{"formula": "SiH2(NEt2)2 adsorbed on α-cristobalite SiO2(101) with 4.9 single silanols per nm²", "case": "0.61 intact molecules per nm²", "xc": "r2SCAN+rVV10", "deformation energy of the surface [eV]": 0.22, "deformation energy of the adsorbate [eV]": 0.11, "interaction energy of the deformed adsorbate and surface [eV]": -1.37, "nonlocal dispersion term of the adsorption energy [eV]": -0.48}
{"formula": "CF4 adsorbed on Si(111), with one H on each top Si atom", "case": "coverage 0.87 per nm², intact", "xc": "r2SCAN+rVV10", "deformation energy of the surface [eV]": 0.00, "deformation energy of the adsorbate [eV]": 0.00, "interaction energy of the deformed adsorbate and surface [eV]": -0.13, "nonlocal dispersion term of the adsorption energy [eV]": -0.11, "zero-point energy change on adsorption [eV]": 0.01, "highest harmonic wavenumber of the adsorbate [cm-1]": 1239}
{"formula": "EtSH adsorbed on chlorinated monoclinic HfO2(-111), with 2.3 terminal Cl and 6.9 bridging Cl per nm²", "case": "0.76 intact molecules per nm²", "xc": "r2SCAN+rVV10", "deformation energy of the surface [eV]": 0.02, "deformation energy of the adsorbate [eV]": 0.02, "interaction energy of the deformed adsorbate and surface [eV]": -0.46, "nonlocal dispersion term of the adsorption energy [eV]": -0.26}
{"formula": "HfCl4 adsorbed on fluorinated α-Al2O3(0001), with 15.3 bridging F per nm²", "case": "coverage 0.73 per nm², intact", "xc": "r2SCAN+rVV10", "deformation energy of the surface [eV]": 0.00, "deformation energy of the adsorbate [eV]": 0.00, "interaction energy of the deformed adsorbate and surface [eV]": -0.36, "nonlocal dispersion term of the adsorption energy [eV]": -0.29, "zero-point energy change on adsorption [eV]": 0.01, "highest harmonic wavenumber of the adsorbate [cm-1]": 398}
{"formula": "adsorbed CO2 on the O-terminated TiN(111) surface, where O fully occupies the next N layer and every third O carries one H", "case": "1.08 intact molecules per nm²", "xc": "r2SCAN+rVV10", "remark": "an idealized termination", "deformation energy of the surface [eV]": 0.01, "deformation energy of the adsorbate [eV]": 0.01, "interaction energy of the deformed adsorbate and surface [eV]": -0.47, "nonlocal dispersion term of the adsorption energy [eV]": -0.16, "zero-point energy change on adsorption [eV]": 0.02, "highest harmonic wavenumber of the adsorbate [cm-1]": 2413}
{"formula": "GaCl3-adsorbed hydroxylated m-ZrO2 (-111) surface, 4.5 bridging OH groups/nm²", "case": "0.75 intact molecules per nm²", "xc": "r2SCAN+rVV10", "remark": "a bond of the surface opens", "deformation energy of the surface [eV]": 1.46, "deformation energy of the adsorbate [eV]": 1.68, "interaction energy of the deformed adsorbate and surface [eV]": -6.06, "nonlocal dispersion term of the adsorption energy [eV]": -0.43, "zero-point energy change on adsorption [eV]": 0.03, "highest harmonic wavenumber of the adsorbate [cm-1]": 364}
{"formula": "MeOH adsorbed on Ru(0001), with a quarter layer of O in hcp hollows (2×2)", "case": "0.99 intact molecules per nm²", "xc": "r2SCAN+rVV10", "deformation energy of the surface [eV]": 0.05, "deformation energy of the adsorbate [eV]": 0.03, "interaction energy of the deformed adsorbate and surface [eV]": -1.24, "nonlocal dispersion term of the adsorption energy [eV]": -0.27, "zero-point energy change on adsorption [eV]": 0.07, "highest harmonic wavenumber of the adsorbate [cm-1]": 3642}
{"formula": "CF3 adsorbed on bare cubic TaN(100), distorted", "case": "coverage 0.65 per nm², intact", "xc": "r2SCAN+rVV10", "remark": "the thin slab distorts; the surface is metastable, as it has a lower form; at best metastable, as a reacted form is lower in r2SCAN+rVV10; a bond of the surface opens", "deformation energy of the surface [eV]": 1.95, "deformation energy of the adsorbate [eV]": 1.54, "interaction energy of the deformed adsorbate and surface [eV]": -6.06, "nonlocal dispersion term of the adsorption energy [eV]": -0.26, "zero-point energy change on adsorption [eV]": 0.03, "highest harmonic wavenumber of the adsorbate [cm-1]": 1409}
{"formula": "HfBr4 on a-Si3N4 with 4.3 NH2 and 4.3 NH per nm²", "case": "0.86 intact molecules per nm²", "xc": "r2SCAN+rVV10", "remark": "one small patch, and a learned potential made the glass; the surface is metastable, as it has a lower form; at best metastable, as a reacted form is lower in r2SCAN+rVV10", "deformation energy of the surface [eV]": 0.88, "deformation energy of the adsorbate [eV]": 2.46, "interaction energy of the deformed adsorbate and surface [eV]": -5.37, "nonlocal dispersion term of the adsorption energy [eV]": -0.63, "zero-point energy change on adsorption [eV]": 0.02, "highest harmonic wavenumber of the adsorbate [cm-1]": 242}
{"formula": "adsorbed SiH4 on a fluorinated wz-ZnO (10-10) surface carrying 11.9 F atoms per nm²", "case": "0.75 intact molecules per nm²", "xc": "r2SCAN+rVV10", "remark": "the surface is metastable, as it has a lower form", "deformation energy of the surface [eV]": 0.11, "deformation energy of the adsorbate [eV]": 0.03, "interaction energy of the deformed adsorbate and surface [eV]": -0.51, "nonlocal dispersion term of the adsorption energy [eV]": -0.19, "zero-point energy change on adsorption [eV]": 0.06, "highest harmonic wavenumber of the adsorbate [cm-1]": 2279}
{"formula": "SiF3 adsorbed on the bare (111) facet of Cu", "case": "1.14 intact molecules per nm²", "xc": "r2SCAN+rVV10", "deformation energy of the surface [eV]": 0.01, "deformation energy of the adsorbate [eV]": 0.08, "interaction energy of the deformed adsorbate and surface [eV]": -2.59, "nonlocal dispersion term of the adsorption energy [eV]": -0.25, "zero-point energy change on adsorption [eV]": 0.02, "highest harmonic wavenumber of the adsorbate [cm-1]": 897}
{"formula": "HfCp(NMe2)3 adsorbed on bare amorphous InGaZnO4", "case": "0.86 intact molecules per nm²", "xc": "r2SCAN+rVV10", "remark": "one small patch, and a learned potential made the glass", "deformation energy of the surface [eV]": 1.53, "deformation energy of the adsorbate [eV]": 2.10, "interaction energy of the deformed adsorbate and surface [eV]": -7.21, "nonlocal dispersion term of the adsorption energy [eV]": -1.01}
{"formula": "Si2H6 on 2×1-reconstructed Si0.5Ge0.5(100) with both atoms of each dimer capped by one Cl", "case": "0.82 intact molecules per nm²", "xc": "r2SCAN+rVV10", "remark": "one random arrangement of the alloy; at best metastable, as a reacted form is lower in r2SCAN+rVV10", "deformation energy of the surface [eV]": 0.00, "deformation energy of the adsorbate [eV]": 0.00, "interaction energy of the deformed adsorbate and surface [eV]": -0.23, "nonlocal dispersion term of the adsorption energy [eV]": -0.17}
{"formula": "NF3 on the clean rutile TiO2(110) surface", "case": "0.87 intact molecules per nm²", "xc": "r2SCAN+rVV10", "deformation energy of the surface [eV]": 0.03, "deformation energy of the adsorbate [eV]": 0.02, "interaction energy of the deformed adsorbate and surface [eV]": -0.55, "nonlocal dispersion term of the adsorption energy [eV]": -0.23, "zero-point energy change on adsorption [eV]": 0.04, "highest harmonic wavenumber of the adsorbate [cm-1]": 1078}